Calculated properties

Calculations on HfTiF6 (space group Fm-3m) with SevenNet-l3i5 (machine-learned potential) yield a formation energy of -3.5 eV atom⁻¹.

With PBEsol, we obtain for Nb4SiC3 MAX phase a formation energy of -0.6 eV atom⁻¹.

With PBEsol, we obtain for Co1 P1 Ti1 (space group F-43m) a formation energy of -1.1 eV atom⁻¹.

With MACE-MPA-0 (machine-learned potential), we obtain for Pd5 Ru1 (space group C2/m) a formation energy of 0.1 eV atom⁻¹.